Q: What does DFT (r2SCAN) give for neutral hafnium on the indium site in Hf$_2$InC MAX phase (P6$_3$/mmc) (32-atom host supercell)?
A: The average outward displacement of the defect's nearest neighbors is 0.004 Å and the maximum displacement of a host atom from its unrelaxed position is 0.053 Å.

Task: estimate the DFT (r2SCAN) result for neutral carbon on the nitrogen site in TiHfCN (R3m) (28-atom host supercell).
Answer: average outward displacement of the defect's nearest neighbors -0.013 Å and maximum displacement of a host atom from its unrelaxed position 0.022 Å

Q: What does DFT (PBEsol) give for a neutral tantalum-site vacancy in Ba$_2$AlTaO$_6$ (barium aluminum tantalum oxide) (P4/mmm) (40-atom host supercell)?
A: The average outward displacement of the defect's nearest neighbors is 0.211 Å and the maximum displacement of a host atom from its unrelaxed position is 0.448 Å.

Task: estimate the DFT (PBEsol) result for a neutral Nb-on-Hf antisite in Hf2Ta3NbN6 (P-6m2) (48-atom cell).
Answer: average outward displacement of the defect's nearest neighbors -0.013 Å and maximum displacement of a host atom from its unrelaxed position 0.016 Å

Task: estimate the PBE+D3(BJ) result for neutral tellurium on the indium site in InTe (indium telluride) (P6$_3$/mmc) (32-atom host supercell).
Answer: average outward displacement of the defect's nearest neighbors 0.323 Å and maximum displacement of a host atom from its unrelaxed position 1.742 Å

Task: estimate the rev-vdW-DF2 result for neutral tellurium on the tungsten site in ordered W$_{0.5}$Mo$_{0.5}$Te$_2$ (P-6m2) (24-atom host supercell).
Answer: average outward displacement of the defect's nearest neighbors 0.286 Å and maximum displacement of a host atom from its unrelaxed position 0.668 Å

Task: estimate the DFT (r2SCAN) result for a neutral Pb-on-S antisite (site 3 of 3) in Pb2Sn4S3Se3 (Pm) (24-atom cell).
Answer: average outward displacement of the defect's nearest neighbors 0.057 Å and maximum displacement of a host atom from its unrelaxed position 0.565 Å

Q: What does DFT (PBE) give for a neutral Nb vacancy (next to 2 C and 4 N) in Nb2CN (Pmm2) (32-atom cell)?
A: The average outward displacement of the defect's nearest neighbors is 0.156 Å and the maximum displacement of a host atom from its unrelaxed position is 0.169 Å.

Q: What does rev-vdW-DF2 give for a neutral tungsten-site vacancy (site 2 of 3) in ordered W$_{0.75}$Mo$_{0.25}$Te$_2$ (Pmm2) (24-atom host supercell)?
A: The average outward displacement of the defect's nearest neighbors is -0.078 Å and the maximum displacement of a host atom from its unrelaxed position is 0.266 Å.

Task: estimate the DFT (PBE) result for a neutral oxygen-site vacancy (next to 3 Al and 1 Cd) in ordered Cd$_{0.5}$Zn$_{0.5}$Al$_2$O$_4$ (F-43m) (28-atom host supercell).
Answer: average outward displacement of the defect's nearest neighbors -0.109 Å and maximum displacement of a host atom from its unrelaxed position 0.623 Å

Task: estimate the DFT (PBE) result for neutral lead on the palladium site (5-fold site) in PbPd$_2$As$_2$ (lead palladium arsenide) (P4/nmm) (30-atom host supercell).
Answer: average outward displacement of the defect's nearest neighbors 0.294 Å and maximum displacement of a host atom from its unrelaxed position 0.310 Å

Task: estimate the DFT (PBE) result for neutral antimony on the nickel site (site 2 of 2) in InSbNi$_2$O$_6$ (R3) (40-atom host supercell) (remark: not the ground state).
Answer: average outward displacement of the defect's nearest neighbors 0.093 Å and maximum displacement of a host atom from its unrelaxed position 0.238 Å

Task: estimate the DFT (r2SCAN) result for a neutral As vacancy (site 3 of 4) in In4AlGaAs6 (Cm) (36-atom cell).
Answer: average outward displacement of the defect's nearest neighbors -0.214 Å and maximum displacement of a host atom from its unrelaxed position 0.671 Å

Task: estimate the DFT (PBEsol) result for a neutral aluminum-site vacancy (site 3 of 5) in ordered W$_{0.5}$Mo$_{0.5}$Al$_5$ (P312) (48-atom host supercell).
Answer: average outward displacement of the defect's nearest neighbors -0.041 Å and maximum displacement of a host atom from its unrelaxed position 0.109 Å

Task: estimate the DFT (LDA) result for a neutral aluminum-site vacancy (4-fold site) in intermetallic BaAl$_4$ (I4/mmm) (25-atom supercell at +1.5% (001) epitaxial strain) (remark: doubtful).
Answer: average outward displacement of the defect's nearest neighbors -0.044 Å

Q: What does DFT (PBEsol) give for a neutral Al vacancy (4-fold site) in Al3S4 (Fd-3m) (56-atom cell)?
A: The average outward displacement of the defect's nearest neighbors is -0.005 Å and the maximum displacement of a host atom from its unrelaxed position is 0.098 Å.